Within transition-state theory on HSE06-D3(BJ)//r²SCAN+rVV10 (no better than guessing on published processes), the initial uptake of tricarbonyl(trimethylenemethane)ruthenium with no inhibitor on Si(100)-(2×1), with one NH2 and one H on each dimer, and every NH2 on the same side of the row versus amorphous SiO2 with 4.1 OH per nm² (p_precursor = 10 Pa) (remark: r2SCAN+rVV10 missed its lab check on sticking probabilities; first steps on ideal surfaces, not a film's selectivity; one patch of a glass that a learned potential made; the limits are for a further step that takes 1 s or no time; the reference surface relaxed to a lower form; the slab has a lower form; this approach missed its lab check on selectivity) is found to have a log10 uptake-rate ratio of nitrided Si to SiO2, lower limit, at 150 °C of -11.2, a log10 uptake-rate ratio of nitrided Si to SiO2, lower limit, at 250 °C of -9.5, a log10 uptake-rate ratio of nitrided Si to SiO2, lower limit, at 350 °C of -7.7, a decimal logarithm of the nitrided Si over SiO2 uptake rate ratio, upper bound, at 150 °C of -6.1, a decimal logarithm of the nitrided Si over SiO2 uptake rate ratio, upper bound, at 250 °C of -2.8 and a decimal logarithm of the nitrided Si over SiO2 uptake rate ratio, upper bound, at 350 °C of -0.2.